Relaxed structures from a DFT study of these cases:
- an O vacancy with added N near the interface of amorphous Al2O3 on amorphous InGaZnO4
- an O vacancy near the interface of amorphous Al2O3 on amorphous InGaZnO4

They can include metastable forms and reference structures, such as a clean host or a free molecule. Learned potentials proposed many of the starting structures, and made any amorphous part.

A periodic cell (Al52Ga20In20O158Zn20), relaxed in r2SCAN:
270
Lattice="11 0 0 0 11 0 0 0 25.6374" pbc="T T T"
Ga 8.274 3.717 0.254
O 7.545 9.508 0.27
O 0.376 9.932 0.304
In 2.548 3.873 0.406
Zn 6.875 0.298 0.65
O 5.66 7.174 0.699
Zn 3.6 0.5 0.797
O 8.961 5.321 0.942
Ga 5.719 5.239 0.98
In 9.431 9.15 1.018
O 5.852 3.238 1.095
In 10.919 6.158 1.081
In 3.564 7.489 1.211
O 1.407 7.685 1.191
O 3.837 5.246 1.36
O 9.026 2.647 1.591
Zn 10.92 2.965 1.602
O 3.053 2.232 1.676
O 0.426 1.054 1.774
O 3.406 9.765 1.811
Zn 1.508 9.549 1.948
O 0.782 4.571 2.228
O 5.746 0.572 2.283
O 9.683 7.571 2.449
O 8.888 10.612 2.491
Ga 5.731 2.39 2.656
O 6.413 5.426 2.736
Zn 8.426 5.825 2.77
Ga 10.467 0.309 3.119
O 4.012 7.064 3.264
Zn 4.137 5.044 3.415
Ga 2.684 2.22 3.463
Zn 8.835 2.812 3.502
O 6.109 9.239 3.608
O 0.437 9.708 3.599
In 4.318 10.232 3.711
In 7.258 10.993 3.838
O 7.089 2.255 3.933
O 4.437 3.064 3.878
In 6.049 7.23 3.88
O 9.533 4.552 4.003
Ga 10.525 8.039 4.037
Ga 0.432 4.889 4.073
O 0.86 6.748 4.139
O 2.76 0.567 4.229
O 1.491 3.244 4.432
O 10.034 1.27 4.636
O 8.011 6.755 4.638
Zn 2.679 7.171 4.737
Zn 1.737 10.128 5.085
O 5.606 0.66 5.283
O 3.282 8.952 5.256
O 3.442 5.446 5.396
Ga 5.503 2.546 5.501
O 7.973 10.096 5.616
In 8.272 4.934 5.783
O 10.141 8.426 5.805
Zn 10.68 2.776 5.888
O 6.293 4.161 5.926
O 5.754 7.233 6.032
O 0.367 4.899 6.058
In 2.26 4.003 6.338
In 9.795 10.817 6.331
In 7.998 8.019 6.437
Zn 5.055 5.477 6.545
O 8.945 3.167 6.579
O 3.885 2.692 6.716
Zn 10.931 6.68 6.787
O 0.896 10.604 6.77
In 4.565 8.616 7.036
In 6.557 0.03 7.087
Zn 2.519 0.896 7.199
O 1.108 2.352 7.182
O 9.005 6.299 7.314
O 4.116 10.639 7.486
O 1.54 7.566 7.565
O 8.57 0.639 7.831
O 6.671 9.06 7.805
O 6.144 1.922 7.883
Ga 0.826 9.215 8.012
In 8.022 2.741 8.395
Ga 4.479 2.391 8.462
O 4.872 5.241 8.606
O 6.312 5.674 8.614
O 10.111 9.072 8.637
In 0.385 2.678 9.121
O 3.12 1.295 9.19
O 7.129 4.689 9.214
Zn 9.114 5.611 9.21
Zn 2.598 7.498 9.185
O 4.349 8.451 9.165
O 1.939 9.689 9.447
Ga 3.755 10.365 9.366
O 9.61 3.712 9.479
O 1.943 3.792 9.833
O 10.6 0.967 9.946
In 8.831 10.838 9.86
In 6.72 9.021 10.024
O 4.699 3.092 10.178
O 10.913 6.426 10.15
O 8.244 7.264 10.185
Ga 9.979 8.004 10.182
O 5.295 10.783 10.324
O 7.793 1.812 10.4
Ga 4.367 4.978 10.541
O 3.007 6.456 10.699
Zn 0.899 10.748 10.708
Zn 5.976 1.586 10.854
Ga 2.95 2.563 10.955
In 1.248 5.264 11.365
O 10.403 9.404 11.37
O 1.95 1.178 11.631
In 9.203 2.803 11.57
O 5.474 5.999 11.597
Zn 7.495 6.218 11.692
Ga 4.245 7.573 11.817
O 3.324 9.325 11.924
O 0.052 3.613 12.016
O 3.236 4.175 12.018
O 5.871 8.555 11.996
O 8.249 4.565 12.317
Zn 4.926 10.476 12.405
O 4.962 1.47 12.496
O 10.086 1.24 12.898
O 8.342 7.847 13.066
Ga 9.903 8.903 13.081
Ga 0.938 1.255 13.156
Zn 4.195 5.122 13.434
Ga 2.243 9.105 13.368
O 0.811 5.484 13.545
O 3.56 7.086 13.462
O 0.635 8.154 13.476
Ga 6.736 8.487 13.716
Ga 5.83 2.297 13.845
O 7.69 2.312 13.843
Al 0.086 3.923 13.776
Al 7.914 4.142 13.989
O 5.862 4.159 14.049
O 6.252 10.246 14.032
O 1.488 10.723 13.998
O 1.174 2.649 14.293
O 9.568 9.933 14.549
Al 0.692 6.819 14.639
In 9.233 1.081 14.814
O 9.601 3.843 14.757
O 7.629 5.585 15.012
O 3.116 9.133 15.053
O 5.82 7.583 15.165
Al 3.75 7.441 15.31
O 5.343 1.503 15.466
O 4.184 5.66 15.478
Al 5.93 5.494 15.647
O 10.237 7.157 15.567
Al 6.189 10.946 15.645
O 2.038 6.71 15.712
Al 1.994 10.372 15.73
O 3.119 3.381 15.893
Al 9.896 8.925 15.968
Al 1.445 2.506 16.1
Al 8.668 6.481 16.144
O 7.835 0.277 16.219
Al 2.543 5.033 16.178
O 2.281 0.97 16.32
O 10.593 1.868 16.357
O 0.762 4.247 16.409
O 8.264 8.262 16.369
O 0.493 9.604 16.42
Al 4.61 2.745 16.534
Al 9.936 3.564 16.649
O 5.827 4.033 16.785
O 5.553 9.735 16.752
Al 6.548 8.178 16.866
O 8.152 2.752 17.195
O 9.01 5.082 17.203
O 6.794 6.346 17.29
O 4.023 7.653 17.296
Al 7.365 4.265 17.608
O 2.76 10.109 17.67
Al 7.938 1.114 17.779
O 2.642 5.204 17.935
Al 4.253 9.291 17.855
O 4.294 1.898 18.01
O 1.565 2.504 18.122
Al 0.999 9.527 18.137
Al 2.64 1.002 18.187
Al 2.82 6.874 18.369
O 10.329 3.446 18.537
Al 1.167 4.291 18.521
O 1.426 7.896 18.59
O 6.517 0.5 18.655
Al 10.932 1.765 18.744
O 6.753 8.468 18.67
O 10.256 9.053 18.672
O 9.372 0.771 18.757
O 0.915 0.162 18.877
O 0.139 5.712 18.894
Al 7.237 6.76 19.099
Al 9.495 4.996 19.225
O 7.507 4.675 19.321
O 8.967 6.789 19.327
Al 10.729 7.391 19.309
Al 5.137 1.452 19.516
O 4.589 9.311 19.646
Al 9.524 10.277 19.698
Al 6.42 9.924 19.784
O 3.354 0.806 19.936
O 3.505 6.75 19.993
O 1.888 4.229 20.316
O 5.99 6.354 20.308
O 0.467 1.869 20.518
O 6.013 2.758 20.459
O 8.022 10.134 20.518
Al 6.19 4.589 20.746
Al 1.017 0.161 20.774
Al 4.894 7.722 20.773
O 5.612 0.298 20.902
O 2.069 9.694 20.864
O 9.793 4.682 20.968
Al 2.968 5.441 21.033
O 0.124 7.43 21.043
Al 3.768 10.381 20.988
O 10.46 10.38 21.145
Al 1.346 3 21.461
O 6.255 8.721 21.474
O 4.412 4.552 21.6
Al 6.624 1.614 21.813
Al 0.093 5.741 21.84
Al 1.69 8.129 21.797
O 3.663 8.269 22.038
Al 7.628 9.581 22.149
O 8.287 2.289 22.231
O 1.881 6.258 22.168
O 7.214 4.838 22.27
Al 8.869 4.128 22.372
O 2.726 2.428 22.486
O 1.058 0.413 22.596
O 0.504 3.975 22.636
O 3.891 10.903 22.777
Al 4.174 3.351 22.872
Al 10.652 10.213 22.917
O 7.027 0.069 23.03
O 9.094 9.051 23.016
O 5.627 2.364 23.105
O 9.837 5.905 23.146
Al 2.522 0.849 23.349
O 0.818 8.829 23.311
O 5.048 6.431 23.595
Al 6.611 5.767 23.662
Al 4.162 7.897 23.674
Al 5.373 10.798 23.743
Al 9.306 7.438 23.782
Al 8.722 1.664 23.856
O 10.032 0.499 24.232
O 9.331 3.489 24.163
O 7.596 7.164 24.23
Al 0.092 3.958 24.307
O 5.384 9.104 24.274
O 4.075 3.48 24.639
O 2.878 8.039 24.849
O 2.223 0.584 25.032
Al 5.707 2.616 24.976
O 6.703 4.592 25.015
O 7.501 1.942 25.138
Al 1.101 8.407 25.052
O 5.174 0.798 25.208
O 1.025 5.15 25.192
O 10.306 7.706 25.228
O 0.602 2.604 25.343
Al 6.561 8.214 25.252
Al 0.505 0.76 25.548
